First-principles data

| Formula | Symmetry | Functional | Result |
|---|---|---|---|
| MgZrZnIn | Pmmm, orthorhombic | DFT-r2SCAN | absorptive part ε2 of the interband dielectric function averaged from 800 to 2500 nm 21 |
| La8GeP3Te4 | R-3m, rhombohedral | r2SCAN+rVV10 | mean energy of the filled tellurium 5p states measured from the Fermi level -3.50 eV |